## amorphous HfO2 with a surface fluorine density of 6.7 nm⁻², surface Hf atom (bonded to 3 O and 3 F, and to Cl of the adsorbate; 2.7 Å below the adsorbate-free surface's top heavy atom) beside intact adsorbed AlCl3, 0.84 nm⁻² coverage
HSE06 ΔSCF on r2SCAN+rVV10 geometries results
remark: its lab check passed, but had no case like this; one small patch, and a learned potential made the glass; the surface is metastable, as it has a lower form; less sure for a transition metal in a compound
Hf 4f7/2 core-level shift with respect to the substrate line: 0.82 eV